Simulation summary

gas-phase dissociation HfCl3(OEt) → HfCl2(OEt) + Cl | B2GP-PLYP-D3(BJ)//ωB97X-D3(BJ) (remark: not checked against measurements) | bond dissociation energy at 0 K 5.33 eV
IBr → I + Br (gas phase) | PBE0-D3(BJ)//ωB97X-D3(BJ) (remark: not checked against measurements) | bond dissociation energy at 0 K 1.80 eV
gas-phase dissociation SbPhCl2 → SbPhCl + Cl | ωB97M-V//ωB97X-D3(BJ) (remark: not checked against measurements) | bond dissociation energy at 0 K 3.37 eV
dissociation of gaseous C2F2 into two CF fragments, parent molecule: difluoroacetylene | ωB97M-V//ωB97X-D3(BJ) (remark: not checked against measurements) | bond dissociation energy at 0 K 4.87 eV
the gas-phase dissociation AlHFCl → AlFCl + H | PBE0-D3(BJ)//ωB97X-D3(BJ) (remark: not checked against measurements) | bond dissociation energy at 0 K 3.39 eV
gas-phase dissociation Ga(allyl)Me → Ga(allyl) + CH3 | ωB97M-V//ωB97X-D3(BJ) (remark: not checked against measurements) | bond dissociation energy at 0 K 1.15 eV
the gas-phase dissociation Nb(SH)5 → Nb(SH)4 + SH | PBE0-D3(BJ)//ωB97X-D3(BJ) (remark: not checked against measurements) | bond dissociation energy at 0 K 1.99 eV
gas-phase dissociation Hf(NMe2)2(NEtMe) → Hf(NMe2)2 + NEtMe | PBE0-D3(BJ)//ωB97X-D3(BJ) (remark: not checked against measurements) | bond dissociation energy at 0 K 3.73 eV